{"formula": "AlN", "case": "Li replacing Al (Li_{Al}), spin state with total moment 2 μB for defect charge 0 and 1 μB for defect charge -1", "xc": "DD-r²SCAN", "remark": "such values missed their lab check", "reorganization energy in charge state 0, from the optimized geometry of charge state -1 [eV]": 0.82, "Huang–Rhys factor S for relaxation in charge state 0 from the geometry of charge state -1": 13, "effective phonon frequency ħΩ for charge state 0 in the 0/-1 configuration coordinate diagram [meV]": 58, "reorganization energy in charge state -1, from the optimized geometry of charge state 0 [eV]": 0.89, "Huang–Rhys factor S for relaxation in charge state -1 from the geometry of charge state 0": 13, "effective phonon frequency ħΩ for charge state -1 in the 0/-1 configuration coordinate diagram [meV]": 64}
{"formula": "beta-Ga2O3", "sg": "C2/m", "case": "interstitial H next to interstitial O, net spin 1 μB at charge 0 and 0 μB at charge -1, in a metastable form at charge 0", "xc": "HISS", "remark": "one charge is never the lowest (negative U); such values missed their lab check", "reorganization energy in charge state 0, from the optimized geometry of charge state -1 [eV]": 1.77, "Huang–Rhys factor S for relaxation in charge state 0 from the geometry of charge state -1": 63, "effective phonon frequency ħΩ for charge state 0 in the 0/-1 configuration coordinate diagram [meV]": 25, "reorganization energy in charge state -1, from the optimized geometry of charge state 0 [eV]": 2.63, "Huang–Rhys factor S for relaxation in charge state -1 from the geometry of charge state 0": 65, "effective phonon frequency ħΩ for charge state -1 in the 0/-1 configuration coordinate diagram [meV]": 38}
{"formula": "hexagonal La2O3", "sg": "P-3m1", "case": "Sc on La's site, net spin 1 μB at charge +1 and 0 μB at charge 0", "xc": "DD-r²SCAN", "remark": "such values missed their lab check", "reorganization energy in charge state +1, from the optimized geometry of charge state 0 [eV]": 1.02, "Huang–Rhys factor S for relaxation in charge state +1 from the geometry of charge state 0": 35, "effective phonon frequency ħΩ for charge state +1 in the +1/0 configuration coordinate diagram [meV]": 23, "reorganization energy in charge state 0, from the optimized geometry of charge state +1 [eV]": 1.14, "Huang–Rhys factor S for relaxation in charge state 0 from the geometry of charge state +1": 38, "effective phonon frequency ħΩ for charge state 0 in the +1/0 configuration coordinate diagram [meV]": 25}
{"formula": "sapphire (alumina)", "case": "Al-site Bi, net spin 1 μB at charge -1 and 0 μB at charge -2", "xc": "DD-r²SCAN", "remark": "such values missed their lab check", "reorganization energy in charge state -1, from the optimized geometry of charge state -2 [eV]": 1.63, "Huang–Rhys factor S for relaxation in charge state -1 from the geometry of charge state -2": 37, "effective phonon frequency ħΩ for charge state -1 in the -1/-2 configuration coordinate diagram [meV]": 37, "reorganization energy in charge state -2, from the optimized geometry of charge state -1 [eV]": 1.55, "Huang–Rhys factor S for relaxation in charge state -2 from the geometry of charge state -1": 34, "effective phonon frequency ħΩ for charge state -2 in the -1/-2 configuration coordinate diagram [meV]": 38}
{"formula": "HfZrO4", "sg": "Pc", "case": "Cr on Hf's site, net spin 3 μB at charge -1 and 4 μB at charge -2", "xc": "DD-r²SCAN", "remark": "such values missed their lab check", "reorganization energy in charge state -1, from the optimized geometry of charge state -2 [eV]": 1.48, "Huang–Rhys factor S for relaxation in charge state -1 from the geometry of charge state -2": 30, "effective phonon frequency ħΩ for charge state -1 in the -1/-2 configuration coordinate diagram [meV]": 45, "reorganization energy in charge state -2, from the optimized geometry of charge state -1 [eV]": 1.45, "Huang–Rhys factor S for relaxation in charge state -2 from the geometry of charge state -1": 36, "effective phonon frequency ħΩ for charge state -2 in the -1/-2 configuration coordinate diagram [meV]": 36}
{"formula": "BN", "sg": "F-43m", "case": "Ni replacing B (Ni_{B}), spin state with total moment 2 μB for defect charge +1 and 3 μB for defect charge 0", "xc": "HISS", "remark": "such values missed their lab check", "reorganization energy in charge state +1, from the optimized geometry of charge state 0 [eV]": 0.38, "Huang–Rhys factor S for relaxation in charge state +1 from the geometry of charge state 0": 3.7, "effective phonon frequency ħΩ for charge state +1 in the +1/0 configuration coordinate diagram [meV]": 81, "reorganization energy in charge state 0, from the optimized geometry of charge state +1 [eV]": 0.41, "Huang–Rhys factor S for relaxation in charge state 0 from the geometry of charge state +1": 3.9, "effective phonon frequency ħΩ for charge state 0 in the +1/0 configuration coordinate diagram [meV]": 88}
{"formula": "cubic diamond (C)", "case": "vacancy paired with a substitutional Be dopant (V_{C}–Be_{C}), spin state with total moment 0 μB for defect charge 0 and 1 μB for defect charge -1", "xc": "HSE", "remark": "such values missed their lab check", "reorganization energy in charge state 0, from the optimized geometry of charge state -1 [eV]": 0.24, "Huang–Rhys factor S for relaxation in charge state 0 from the geometry of charge state -1": 5.3, "effective phonon frequency ħΩ for charge state 0 in the 0/-1 configuration coordinate diagram [meV]": 44, "reorganization energy in charge state -1, from the optimized geometry of charge state 0 [eV]": 0.18, "Huang–Rhys factor S for relaxation in charge state -1 from the geometry of charge state 0": 3.5, "effective phonon frequency ħΩ for charge state -1 in the 0/-1 configuration coordinate diagram [meV]": 51}
{"formula": "GaN", "case": "missing Ga atom paired with Mg replacing Ga (V_{Ga}–Mg_{Ga}), spin state with total moment 1 μB for defect charge +1 and 0 μB for defect charge 0", "xc": "HSE", "remark": "such values missed their lab check", "reorganization energy in charge state +1, from the optimized geometry of charge state 0 [eV]": 0.54, "Huang–Rhys factor S for relaxation in charge state +1 from the geometry of charge state 0": 13, "effective phonon frequency ħΩ for charge state +1 in the +1/0 configuration coordinate diagram [meV]": 34, "reorganization energy in charge state 0, from the optimized geometry of charge state +1 [eV]": 0.68, "Huang–Rhys factor S for relaxation in charge state 0 from the geometry of charge state +1": 16, "effective phonon frequency ħΩ for charge state 0 in the +1/0 configuration coordinate diagram [meV]": 37}